First-principles data

Hg16Cd15PtO16Se16 [P1] was studied in DFT-r2SCAN, where its magnetic moment equals 0.00 μB per atom.